DFT results

At the r²SCAN level, La2NBr2F (Ibam) shows an occupation n_5d per La atom of 1.4, a normalized first moment of the occupied La 5d projected density of states about the VBM of -2.36 eV, an occupation n_4f per La atom of 0.2, a normalized first moment of the occupied La 4f projected density of states about the VBM of -1.13 eV, an occupation n_2p per N atom of 3.8 and a normalized first moment of the occupied N 2p projected density of states about the VBM of -0.60 eV.
According to r²SCAN+rVV10, FrPaZrTe5 (Pmma) has an occupation n_6d per Pa atom of 2.8, an occupation n_5f per Pa atom of 1.8, a band center ε_5f − E_F of occupied Pa states of -1.32 eV, an occupation n_4d per Zr atom of 3.0, a band center ε_4d − E_F of occupied Zr states of -2.79 eV and an occupation n_5s per Te atom of 1.7.
At the r²SCAN level, Ni5Zn2AlB2 (P4/mbm) shows an occupation n_2p per B atom of 2.9 and a band center ε_2p − E_F of occupied B states of -5.08 eV.
At the r²SCAN level, Al3CoHf3Pd2 (P-62m, hexagonal) shows an occupation n_5d per Hf atom of 3.0, a band center ε_5d − E_F of occupied Hf states of -2.49 eV, an occupation n_3d per Co atom of 8.0, a band center ε_3d − E_F of occupied Co states of -1.55 eV, an occupation n_4d per Pd atom of 9.1 and a band center ε_4d − E_F of occupied Pd states of -4.21 eV.
According to r²SCAN, B2CCeIr2 (I4/mmm, tetragonal) has an occupation n_2p per B atom of 2.4, a band center ε_2p − E_F of occupied B states of -5.04 eV, an occupation n_2p per C atom of 3.2 and a band center ε_2p − E_F of occupied C states of -3.96 eV.
According to r²SCAN, MoV2 (Fmmm, orthorhombic) has an occupation n_3d per V atom of 3.9, a band center ε_3d − E_F of occupied V states of -1.38 eV, an occupation n_4d per Mo atom of 5.3 and a band center ε_4d − E_F of occupied Mo states of -2.41 eV.
According to r²SCAN, Al5Rh4Zn (P4/mmm, tetragonal) has an occupation n_4d per Rh atom of 8.5, a band center ε_4d − E_F of occupied Rh states of -3.54 eV, an occupation n_3d per Zn atom of 9.9, a band center ε_3d − E_F of occupied Zn states of -8.47 eV, an occupation n_3p per Al atom of 2.2 and a band center ε_3p − E_F of occupied Al states of -4.85 eV.
According to r²SCAN+rVV10, FI2U (R3m, rhombohedral) has an occupation n_2p per F atom of 5.4 and a normalized first moment of the occupied F 2p projected density of states about the VBM of -7.35 eV.
At the r²SCAN level, Ga5PtRh4 (P4/mmm, tetragonal) shows an occupation n_4p per Ga atom of 2.1 and a band center ε_4p − E_F of occupied Ga states of -4.95 eV.
At the r²SCAN level, Rh5Sb2Y2 (P4/mmm, tetragonal) shows an occupation n_4d per Y atom of 2.0, a band center ε_4d − E_F of occupied Y states of -2.48 eV, an occupation n_4d per Rh atom of 8.4, a band center ε_4d − E_F of occupied Rh states of -2.24 eV, an occupation n_5s per Sb atom of 1.4 and a band center ε_5s − E_F of occupied Sb states of -10.70 eV.
According to r²SCAN, Sc3Fe (Pnma) has an occupation n_3d per Sc atom of 1.9, a band center ε_3d − E_F of occupied Sc states of -1.24 eV, an occupation n_3d per Fe atom of 6.9 and a band center ε_3d − E_F of occupied Fe states of -2.07 eV.
According to r²SCAN+rVV10, ZnIn2Te4 (I-42m) has an occupation n_3d per Zn atom of 10, a normalized first moment of the occupied Zn 3d projected density of states about the VBM of -6.82 eV, an occupation n_5s per In atom of 1.1, a normalized first moment of the occupied In 5s projected density of states about the VBM of -5.97 eV, an occupation n_5p per In atom of 1.7 and an occupation n_5s per Te atom of 1.8.
At the r²SCAN level, AgAuZn2 (P4/mmm, tetragonal) shows an occupation n_4d per Ag atom of 9.9, a band center ε_4d − E_F of occupied Ag states of -5.45 eV, an occupation n_5d per Au atom of 9.8, a band center ε_5d − E_F of occupied Au states of -5.15 eV, an occupation n_3d per Zn atom of 10 and a band center ε_3d − E_F of occupied Zn states of -7.90 eV.
According to r²SCAN, Nd2(C2O4)(HPO3)2·4H2O (P-1, triclinic) has an occupation n_5d per Nd atom of 1.1, a normalized first moment of the occupied Nd 5d projected density of states about the VBM of -3.29 eV, an occupation n_1s per H atom of 0.5, a normalized first moment of the occupied H 1s projected density of states about the VBM of -5.36 eV, an occupation n_2p per C atom of 1.8 and a normalized first moment of the occupied C 2p projected density of states about the VBM of -6.05 eV.
At the r²SCAN level, Ag3BaSi (I4mm, tetragonal) shows an occupation n_5p per Ba atom of 6.0, a band center ε_5p − E_F of occupied Ba states of -13.73 eV, an occupation n_4d per Ag atom of 9.8, a band center ε_4d − E_F of occupied Ag states of -4.98 eV, an occupation n_3p per Si atom of 3.7 and a band center ε_3p − E_F of occupied Si states of -2.43 eV.
At the r²SCAN+U+rVV10 level, H6NO6P2V (Cmc2_1, orthorhombic) shows an occupation n_2p per N atom of 4.2, a normalized first moment of the occupied N 2p projected density of states about the VBM of -8.72 eV, an occupation n_1s per H atom of 0.7, a normalized first moment of the occupied H 1s projected density of states about the VBM of -7.16 eV, an occupation n_3d per V atom of 3.0 and a normalized first moment of the occupied V 3d projected density of states about the VBM of -2.31 eV.
At the r²SCAN level, FeLa4Zn (C2/c, monoclinic) shows an occupation n_5d per La atom of 2.4, a band center ε_5d − E_F of occupied La states of -1.25 eV, an occupation n_4f per La atom of 0.1, a band center ε_4f − E_F of occupied La states of -0.93 eV, an occupation n_3d per Fe atom of 6.7 and a band center ε_3d − E_F of occupied Fe states of -2.20 eV.
At the r²SCAN level, Ca5LaMg6 (Immm, orthorhombic) shows an occupation n_5d per La atom of 3.3, a band center ε_5d − E_F of occupied La states of -1.00 eV, an occupation n_4f per La atom of 0.1 and a band center ε_4f − E_F of occupied La states of -0.50 eV.
According to r²SCAN+rVV10, InNp3Rb3S8 (R-3m, rhombohedral) has an occupation n_4p per Rb atom of 6.0, a band center ε_4p − E_F of occupied Rb states of -11.66 eV, an occupation n_5s per In atom of 0.9, a band center ε_5s − E_F of occupied In states of -6.75 eV, an occupation n_5p per In atom of 1.5 and an occupation n_6d per Np atom of 2.0.
At the r²SCAN level, CaAl (I4/mmm) shows an occupation n_3p per Al atom of 2.9 and a band center ε_3p − E_F of occupied Al states of -1.69 eV.
According to r²SCAN, VIr6Al5 (Immm) has an occupation n_3d per V atom of 3.8, a band center ε_3d − E_F of occupied V states of -2.11 eV, an occupation n_5d per Ir atom of 8.2, a band center ε_5d − E_F of occupied Ir states of -4.07 eV, an occupation n_3p per Al atom of 2.2 and a band center ε_3p − E_F of occupied Al states of -5.47 eV.
At the r²SCAN level, Pb2ZrTiO6 (R3m) shows an occupation n_3d per Ti atom of 1.9, a normalized first moment of the occupied Ti 3d projected density of states about the VBM of -3.31 eV, an occupation n_2p per O atom of 4.9 and a normalized first moment of the occupied O 2p projected density of states about the VBM of -2.37 eV.
At the r²SCAN level, Ag4Ga2Sr3 (C2/m, monoclinic) shows an occupation n_4d per Ag atom of 9.8, a band center ε_4d − E_F of occupied Ag states of -5.00 eV, an occupation n_4s per Ga atom of 1.6, a band center ε_4s − E_F of occupied Ga states of -6.00 eV, an occupation n_4p per Ga atom of 2.9 and a band center ε_4p − E_F of occupied Ga states of -1.82 eV.
At the r²SCAN+rVV10 level, PaRb2ScSe4 (P2/m, monoclinic) shows an occupation n_4p per Rb atom of 6.0, a band center ε_4p − E_F of occupied Rb states of -12.74 eV, an occupation n_3d per Sc atom of 1.6, an occupation n_6d per Pa atom of 2.6, an occupation n_5f per Pa atom of 1.8 and a band center ε_5f − E_F of occupied Pa states of -1.17 eV.